{"formula": "Si(111) covered by 1 ML F (one per top Si atom)", "case": "etch step (*Si)3Si• + HBr(g) → (*Si)3SiBr + H(g) (the dangling bond taking Br from HBr), lateral cell area of 1.15 nm²", "xc": "r²SCAN+rVV10", "remark": "not checked against measurements", "adsorption energy before reaction (negative if bound) [eV]": -0.27, "energy change of reaction, separated reactants to products after desorption [eV]": 0.29, "reaction energy before product desorption, relative to the separated reactants [eV]": 0.26, "desorption energy of the gaseous reaction product [eV]": 0.03}
{"formula": "a-SiO2 with 4.1 surface OH sites per nm²", "case": "etch step (*O)2Si(OH)2 + H2O(g) → (*O)Si(OH)3 + *OH (H2O breaking the Si-O back bond, with a neighbouring group of the surface as the proton's relay; once the site has reacted with 1 H2O), at the silicon atom originally bound to oxygen at 1.61, 1.63, 1.63 and 1.63 Å, with the 1.63 Å bond being cleaved, 1.45 nm² slab model", "xc": "rev-vdW-DF2//r²SCAN+rVV10", "remark": "not checked against measurements; one patch of a glass that a learned potential made; one site of one small amorphous model; the surface is metastable, as it has a lower form", "reactant adsorption energy (negative if bound) [eV]": -0.72, "energy of reaction (infinitely separated reactants to product) [eV]": -0.31}